First-principles data

DFT-r2SCAN run on HfZrO4 in Pc, No. 7, O_i defect, total magnetic moment 0 μB for q = +2 and 1 μB for q = +1, metastable configuration at q = +2 (remark: one charge is never the lowest (negative U); one vibration describes it poorly; one charge would lose its carrier to a band; such values missed their lab check) finished: effective mode energy in charge state +2, one-dimensional +2/+1 configuration coordinate = 45 meV, S (q = +1, from the q = +2 geometry) = 140, effective mode energy in charge state +1, one-dimensional +2/+1 configuration coordinate = 24 meV, spectral width of the emission at T = 0 K (e⁻ capture, initial q = +2) = 1.01 eV